monoclinic GeSi5 (#12), -4.5% axial strain along [010] at fixed cross-section; Tersoff (force field); strain-induced change in total energy 22.71 meV per atom; uniaxial stress σ (positive in tension) -7.981 GPa
trigonal copper gallium sulfide (CuGaS2) (#156), biaxially strained by +2% in the (0001) plane; DFT (PBEsol); density of states within about 0.2 eV of the Fermi energy 0.142 states/eV per atom; strain-induced change in total energy 6.704 meV per atom; mean in-plane stress σ∥ (positive = tensile) 2.869 GPa
NiCu5 (C2/m), -2% biaxial strain in the (001) plane; r2SCAN meta-GGA; unit-cell edge length a 4.268 angstrom; lattice parameter b 7.403 angstrom; unit-cell parameter c 4.393 angstrom; density 9.495 g cm⁻³; mean nearest-neighbour distance 2.459 angstrom; shortest Ni–X distance (X in the first shell) 2.466 angstrom
LaYO3 (P3m1), +1% uniaxial strain along [0001]; DFT (PBEsol); strain-induced change in total energy 0.409 meV per atom; uniaxial stress σ (positive in tension) 1.029 GPa
monoclinic TiPtS4 (titanium platinum sulfide) (#10); TASK (remark: doubtful); electron effective mass m* 0.51 m₀
orthorhombic InAuO (indium gold oxide) (#67), at 12 GPa; r2SCAN meta-GGA; density of states within about 0.2 eV of the Fermi energy 0.124 states/eV per atom
trigonal ordered Hf0.5Zr0.5O2 (#164), [1-100]–[11-20] shear strain: +6.75%; HSE06@PBE; calculated minimum direct band gap 6.129 eV
hexagonal WSi2 (P6422); DFT (PBE); unit-cell edge length a 4.614 angstrom; unit-cell parameter c 6.646 angstrom; density 9.757 g cm⁻³; mean nearest-neighbour distance 2.579 angstrom; min. NN distance for W 2.591 angstrom; vs experiment: a = 4.614, c = 6.414 Å (CrSi2 type, hexagonal, 300 K), density 10.12 g/cm³ (CrSi2 type (C40), X-ray density)
rhombohedral NaTaS3 (sodium tantalum sulfide) (#161); DFT (PBEsol); electron effective mass m* 0.51 m₀
rhombohedral Ge3Hf3N8 (#146); DFT (PBEsol); cell volume per atom 13.3 Å^3/atom
cubic KO4Cl (#216); DFT (PBE); lowest ω_opt(Γ) (< 0 if imaginary) -85.25 cm⁻¹
monoclinic titanium orthosilicate (TiSiO4) (#5), biaxially strained by +2% in the (010) plane; optB88-vdW (remark: doubtful); hole effective mass (harmonic mean over directions) 2.027 m₀
tetragonal Fe7CoCr4O16 (iron cobalt chromium oxide) (#115); PBE+U; maximum atom-resolved spin moment 4.290 μB
MnVO3 (R-3); PBEsol+U; total magnetic moment per atom 0.80 μB/atom
triclinic TeSe5 (#1); PBE+D3(BJ); cell volume per atom 25.5 Å^3/atom
monoclinic HfZrTiSiO8 (#3), biaxially strained by +2% in the (100) plane; DFT-LDA; electron effective mass m* 0.97 m₀
tetragonal Ge2ZrTiO6 (#107); HSE06 hybrid DFT; calculated E_gap 2.48 eV
rhombohedral Zr4NbN5 (zirconium niobium nitride) (#166); DFT-LDA; cell volume per atom 11.4 Å^3/atom
Ag2MnV3O8 (R3m); RPBE (remark: not the ground state; doubtful: it includes the strain energy of another functional's geometry); enthalpy of formation -1.47 eV/atom
ScTaGe4 (F222), -0.8% uniaxial strain along [100]; DFT (PBE); cell volume per atom 17.1 Å^3/atom
MgPb (C2/m); DFT (PBEsol); density 7.563 g cm⁻³; mean nearest-neighbour distance 3.122 angstrom; unit-cell edge length a 11.32 angstrom; lattice parameter b 3.438 angstrom; unit-cell parameter c 5.398 angstrom; conventional-cell β 104.5 degrees
orthorhombic Ba2ScTaO6 (barium scandium tantalum oxide) (#38); r2SCAN meta-GGA (remark: doubtful: it includes the strain energy of another functional's geometry); enthalpy of formation -3.44 eV/atom
trigonal Pb2MgSeTe2 (#156), at 3 GPa; HSE06 hybrid DFT; calculated minimum direct band gap 0.985 eV
PbSe (Fm-3m), on the lattice of PbS; DFT (PBEsol); bulk modulus 82 GPa; vs experiment: unstrained PbSe (Fm-3m): bulk modulus 48.5 GPa
tetragonal Ba2AgInO4 (barium silver indium oxide) (#123); DFT (PBE); ε∞ (isotropic average) 4.811; mean long-wavelength refractive index 2.193
tetragonal ordered SnS0.5Se0.5 (#123), +0.8% uniaxial deformation along [100]; SevenNet-0 (machine-learned potential) (remark: without LO-TO splitting); ω_max(Γ) 69 cm⁻¹
BTiN2Cl (I-4m2); DFT (PBEsol); cell volume per atom 11.8 Å^3/atom
monoclinic In3Ga2AlP6 (indium gallium aluminum phosphide) (#8); r2SCAN meta-GGA; electron effective mass m* 0.14 m₀
rhombohedral Co3PO4F3 (#146); DFT (PBE); total magnetic moment per atom 0.82 μB/atom
monoclinic GeSn2N4 (#11), biaxially strained by +1% in the (001) plane; DFT (PBE); strain-induced change in total energy 1.709 meV per atom; mean in-plane stress σ∥ (positive = tensile) 1.847 GPa
orthorhombic LaScAl2O6 (lanthanum scandium aluminum oxide) (#44); revTPSS; calculated minimum direct band gap 3.729 eV
rhombohedral MgS2 (magnesium sulfide) (#166), R-3m starting geometry; DFT (PBE) (remark: without LO-TO splitting); ω_max(Γ) 495 cm⁻¹